DFT results

Compound & Space group & System & Theory & Remark & E − E(FM start) [meV per Cr atom] \\
\hline
CrPt$_{6}$Au & P4/mmm & AFM, alternating (001) planes & GGA-PBEsol & doubtful & -10.55 \\
SrCrF$_{4}$ & I4/mcm & non-spin-polarized & PBEsol+U & doubtful: it includes the strain energy of another functional's geometry & 3890 \\
Cr$_{4}$ZrSe$_{8}$ & P$\bar{3}$m1 & non-spin-polarized & r2SCAN-L & doubtful: it includes the strain energy of another functional's geometry & 1234 \\
Sb$_{2}$CrO$_{2}$S$_{3}$ & I4/mmm & AFM, alternating (001) planes & HISS & doubtful: it includes the strain energy of another functional's geometry & 8.22 \\
layered lithium chromite & R$\bar{3}$m & non-spin-polarized & PBEsol+U & doubtful: it includes the strain energy of another functional's geometry & 2689 \\
PdCrSe$_{4}$ & P2/m & non-spin-polarized & mBEEF & doubtful: it includes the strain energy of another functional's geometry & 1710 \\
Cr$_{2}$Ga$_{2}$SeS$_{5}$ & Cm & AFM, alternating (001) planes & HSEsol & doubtful: it includes the strain energy of another functional's geometry & 8.31 \\
CsRbMgCrH$_{6}$ & P3m1 & non-spin-polarized & r2SCAN meta-GGA & - & 1512 \\